compound	space group	case	functional	remark	hole effective mass m_h* harmonically averaged over directions [m₀]
ordered Sn0.25Ge0.25Si0.5O2	P3m1	-	DFT (PBEsol)	doubtful	2.384
In2SiGeO7	Cm	-	DFT (r2SCAN)	doubtful	2.478
cubic TiPbO3	-	-	DFT (LDA)	-	0.423
ordered Sn1.5Ge0.5SiN4	Pm	+1.5% biaxial strain parallel to (100)	GLLB-SC	doubtful	2.127